DFT results

| Formula | Method | Remark | Result | measured |
|---|---|---|---|---|
| F-43m GaAs(110) on F-43m SiGe(110) | r2SCAN+rVV10 | not checked against measurements | VBM of GaAs relative to SiGe -0.30 eV; CBM of GaAs relative to SiGe -0.06 eV | - |
| BaF$_{2}$(111) [Fm$\bar{3}$m] on a Mg$_{2}$Si(111) [Fm$\bar{3}$m] substrate | r2SCAN+rVV10 with HSE06 band edges | - | VBM of BaF$_{2}$ relative to Mg$_{2}$Si -7.10 eV; CBM of BaF$_{2}$ relative to Mg$_{2}$Si 1.20 eV | - |
| ZrO$_{2}$(111) [Fm$\bar{3}$m] on an In$_{4}$Sn$_{3}$O$_{12}$(01$\bar{1}$) [P$\bar{1}$] substrate | r2SCAN+rVV10 with HSE06 band edges | - | VBM of ZrO$_{2}$ relative to In$_{4}$Sn$_{3}$O$_{12}$ 0.36 eV; CBM of ZrO$_{2}$ relative to In$_{4}$Sn$_{3}$O$_{12}$ 2.57 eV | - |
| ZnSe(100) [F$\bar{4}$3m] on an InGaP$_{2}$(001) [P$\bar{4}$m2] [zincblende (100)] substrate, coincidence cell 4 | HSE06 hybrid DFT | not checked against measurements | VBM of ZnSe relative to InGaP$_{2}$ -0.13 eV; CBM of ZnSe relative to InGaP$_{2}$ 0.42 eV | - |
| CdSe(110) [F$\bar{4}$3m] on a CdZnTe$_{2}$(100) [P$\bar{4}$m2] [zincblende (110)] substrate, coincidence cell 2 | r2SCAN+rVV10 with dielectric-dependent hybrid r2SCAN band edges | not checked against measurements | VBM of CdSe relative to CdZnTe$_{2}$ -0.94 eV; CBM of CdSe relative to CdZnTe$_{2}$ -0.99 eV | - |
| C2/c Y2GeO5(10-1) on Ibam Ba2ZnAs2(010) | r2SCAN+rVV10 with HSE06 band edges | - | VBM of Y$_{2}$GeO$_{5}$ relative to Ba$_{2}$ZnAs$_{2}$ -4.04 eV; CBM of Y$_{2}$GeO$_{5}$ relative to Ba$_{2}$ZnAs$_{2}$ 0.71 eV | - |
| SiO$_{2}$(110) [I$\bar{4}$2d] on a Bi$_{2}$Se$_{3}$(0001) [R$\bar{3}$m] substrate | r2SCAN+rVV10 with HSE06 band edges | - | VBM of SiO$_{2}$ relative to Bi$_{2}$Se$_{3}$ -3.74 eV | - |
| CuBr(110) [F$\bar{4}$3m] on a Ge(110) [Fd$\bar{3}$m] substrate | r2SCAN+rVV10 | not checked against measurements | VBM of CuBr relative to Ge -0.34 eV; CBM of CuBr relative to Ge 0.16 eV | the interface of Ge with CuBr: valence band offset 0.7 eV (in size, photoemission), conduction band offset 1.6 eV (in size, photoemission) |
| InF$_{3}$(0001) [R$\bar{3}$c] on a RhF$_{3}$(0001) [R$\bar{3}$c] substrate | r2SCAN+rVV10 with HSE06 band edges | - | VBM of InF$_{3}$ relative to RhF$_{3}$ -2.95 eV; CBM of InF$_{3}$ relative to RhF$_{3}$ 0.29 eV | - |
| BiOI(001) [P4/nmm] on a ZnSe(100) [F$\bar{4}$3m] substrate | r2SCAN+rVV10 with HSE06 band edges | - | VBM of BiOI relative to ZnSe -1.69 eV | - |
| AgGaSe$_{2}$(110) [I$\bar{4}$2d] on an AgInS$_{2}$(110) [I$\bar{4}$2d] substrate, coincidence cell 2 | HSE06 hybrid DFT | not checked against measurements | VBM of AgGaSe$_{2}$ relative to AgInS$_{2}$ 0.33 eV; CBM of AgGaSe$_{2}$ relative to AgInS$_{2}$ 0.27 eV | - |
| BaTiO$_{3}$(11$\bar{2}$0) [R3m] on a La$_{2}$O$_{3}$(110) [Ia$\bar{3}$] substrate | r2SCAN+rVV10 with HSE06 band edges | - | VBM of BaTiO$_{3}$ relative to La$_{2}$O$_{3}$ -0.34 eV; CBM of BaTiO$_{3}$ relative to La$_{2}$O$_{3}$ -1.58 eV | - |
| Pnma CaTiO3(010) on Pbca PdS2(001) | r2SCAN+rVV10 with HSE06 band edges | - | VBM of CaTiO$_{3}$ relative to PdS$_{2}$ -1.73 eV; CBM of CaTiO$_{3}$ relative to PdS$_{2}$ 1.29 eV | - |
| SnO$_{2}$(100) [P4$_{2}$/mnm] on a Si$_{3}$Ge(110) [P$\bar{4}$m2] [diamond structure (100)] substrate | r2SCAN+rVV10 with HSE06 band edges | - | VBM of SnO$_{2}$ relative to Si$_{3}$Ge -3.08 eV; CBM of SnO$_{2}$ relative to Si$_{3}$Ge -1.05 eV | - |
| ZrO$_{2}$(001) [P4$_{2}$/nmc] on a Sc$_{2}$O$_{3}$(100) [Ia$\bar{3}$] substrate | r2SCAN+rVV10 with HSE06 band edges | - | VBM of ZrO$_{2}$ relative to Sc$_{2}$O$_{3}$ -0.58 eV; CBM of ZrO$_{2}$ relative to Sc$_{2}$O$_{3}$ -0.57 eV | - |
| Pnma CaTiO3(010)/R-3m LiCoO2(10-14) heterojunction | r2SCAN+rVV10 with HSE06 band edges | - | VBM of CaTiO$_{3}$ relative to LiCoO$_{2}$ -0.84 eV; CBM of CaTiO$_{3}$ relative to LiCoO$_{2}$ -1.17 eV | - |
| AlGaAs$_{2}$(100) [P$\bar{4}$m2] [zincblende (110)] on an InP(110) [F$\bar{4}$3m] substrate | r2SCAN+rVV10 with dielectric-dependent hybrid r2SCAN band edges | not checked against measurements | VBM of AlGaAs$_{2}$ relative to InP 0.11 eV; CBM of AlGaAs$_{2}$ relative to InP 0.43 eV | - |
| MoSe$_{2}$(0001) [P6$_{3}$/mmc] on a BiNbO$_{4}$(010) [Pnna] substrate | r2SCAN+rVV10 with HSE06 band edges | - | VBM of MoSe$_{2}$ relative to BiNbO$_{4}$ 0.62 eV; CBM of MoSe$_{2}$ relative to BiNbO$_{4}$ -2.12 eV | - |
| MgSe$_{2}$(100) [Pa$\bar{3}$] on a PbTe(100) [Fm$\bar{3}$m] substrate | r2SCAN+rVV10 with HSE06 band edges | - | VBM of MgSe$_{2}$ relative to PbTe -0.87 eV | - |
| Ba$_{2}$PbO$_{4}$(001) [I4/mmm] on a BN(0001) [P6$_{3}$/mmc] substrate | r2SCAN+rVV10 with HSE06 band edges | - | VBM of Ba$_{2}$PbO$_{4}$ relative to BN 1.67 eV; CBM of Ba$_{2}$PbO$_{4}$ relative to BN -1.43 eV | - |
| As$_{2}$Te$_{3}$(001) [C2/m] on a Li$_{2}$CeP$_{2}$(0001) [P$\bar{3}$m1] substrate | r2SCAN+rVV10 with HSE06 band edges | - | VBM of As$_{2}$Te$_{3}$ relative to Li$_{2}$CeP$_{2}$ 0.17 eV; CBM of As$_{2}$Te$_{3}$ relative to Li$_{2}$CeP$_{2}$ -0.60 eV | - |
| Ia-3 La2O3(110) on P-3m1 MgBr2(0001) | r2SCAN+rVV10 with HSE06 band edges | - | VBM of La$_{2}$O$_{3}$ relative to MgBr$_{2}$ 2.69 eV; CBM of La$_{2}$O$_{3}$ relative to MgBr$_{2}$ 2.14 eV | - |
| ScPtSb(100) [F$\bar{4}$3m] on a Ge(100) [Fd$\bar{3}$m] substrate | r2SCAN+rVV10 with HSE06 band edges | - | VBM of ScPtSb relative to Ge 0.12 eV; CBM of ScPtSb relative to Ge 0.22 eV | - |
| P-3m1 MgBe2N2(0001) on I41/amd YPO4(110) | r2SCAN+rVV10 with HSE06 band edges | - | VBM of MgBe$_{2}$N$_{2}$ relative to YPO$_{4}$ 3.58 eV; CBM of MgBe$_{2}$N$_{2}$ relative to YPO$_{4}$ 1.13 eV | - |
| BaAl$_{2}$Te$_{4}$(100) [P4/nbm] on an InGaSb$_{2}$(100) [P$\bar{4}$m2] [zincblende (110)] substrate | r2SCAN+rVV10 with HSE06 band edges | - | VBM of BaAl$_{2}$Te$_{4}$ relative to InGaSb$_{2}$ -1.71 eV; CBM of BaAl$_{2}$Te$_{4}$ relative to InGaSb$_{2}$ 0.19 eV | - |
| SrWO$_{4}$(112) [I4$_{1}$/a] on a HfZrO$_{4}$(001) [P$\bar{1}$] [baddeleyite (001)] substrate | r2SCAN+rVV10 with HSE06 band edges | - | VBM of SrWO$_{4}$ relative to HfZrO$_{4}$ -0.37 eV; CBM of SrWO$_{4}$ relative to HfZrO$_{4}$ 0.21 eV | - |
| I-42d CuInTe2(110) on F-43m GaN(110) | r2SCAN+rVV10 with HSE06 band edges | - | VBM of CuInTe$_{2}$ relative to GaN 1.70 eV; CBM of CuInTe$_{2}$ relative to GaN -0.48 eV | - |
| Cm ScAl3N4(010) [wurtzite (11-20)] on P21/m ZrS3(001) | r2SCAN+rVV10 with HSE06 band edges | - | VBM of ScAl$_{3}$N$_{4}$ relative to ZrS$_{3}$ 0.66 eV; CBM of ScAl$_{3}$N$_{4}$ relative to ZrS$_{3}$ 3.74 eV | - |
| InGaAs$_{2}$(112) [P$\bar{4}$m2] [zincblende (110)] on a CuBr(110) [F$\bar{4}$3m] substrate | r2SCAN+rVV10 | not checked against measurements | VBM of InGaAs$_{2}$ relative to CuBr -0.11 eV; CBM of InGaAs$_{2}$ relative to CuBr -0.74 eV | - |
| Ge$_{4}$As$_{2}$Te$_{7}$(0001) [R$\bar{3}$m] on a LaOF(101) [P4/nmm] substrate | r2SCAN+rVV10 with HSE06 band edges | - | VBM of Ge$_{4}$As$_{2}$Te$_{7}$ relative to LaOF 2.36 eV; CBM of Ge$_{4}$As$_{2}$Te$_{7}$ relative to LaOF -3.87 eV | - |
| SnO(001) [P4/nmm] on a CdS(100) [F$\bar{4}$3m] substrate | r2SCAN+rVV10 with HSE06 band edges | - | VBM of SnO relative to CdS 1.01 eV; CBM of SnO relative to CdS -0.86 eV | - |
| LaAlO$_{3}$(110) [Pm$\bar{3}$m] on a GeTe(110) [Fm$\bar{3}$m] substrate | r2SCAN+rVV10 with HSE06 band edges | - | VBM of LaAlO$_{3}$ relative to GeTe -3.83 eV; CBM of LaAlO$_{3}$ relative to GeTe 0.76 eV | - |